DFT results

AuZnGa4 [P222] by r2SCAN -> unscreened Drude plasma energy 5.59 eV, lowest bare plasma energy over all polarisations 5.32 eV, lowest plasmon energy ħω_pl 13.50 eV, plasmonic FOM (−Re ε/Im ε) at 633 nm 1.2, percentage of solar radiation absorbed by an opaque slab 18 %, visible light transmittance of a 10 nm film 11 %
intermetallic MgPd4Cu [C2/m] by r2SCAN -> unscreened Drude plasma energy 5.84 eV, lowest bare plasma energy over all polarisations 5.53 eV, plasmonic FOM (−Re ε/Im ε) at 633 nm 0.45, percentage of solar radiation absorbed by an opaque slab 35 %, visible light transmittance of a 10 nm film 29 %, width of the hyperbolic frequency range 0.00 eV
intermetallic VCrCo [P4/nmm] by r2SCAN -> unscreened Drude plasma energy 2.90 eV, lowest bare plasma energy over all polarisations 1.66 eV, lowest plasmon energy ħω_pl 16.57 eV, percentage of solar radiation absorbed by an opaque slab 41 %, visible light transmittance of a 10 nm film 12 %, width of the hyperbolic frequency range 0.00 eV
intermetallic Sc2CoRh [P4/mmm] by r2SCAN -> unscreened Drude plasma energy 4.20 eV, lowest bare plasma energy over all polarisations 4.00 eV, lowest plasmon energy ħω_pl 12.59 eV, percentage of solar radiation absorbed by an opaque slab 46 %, visible light transmittance of a 10 nm film 34 %, width of the hyperbolic frequency range 0.00 eV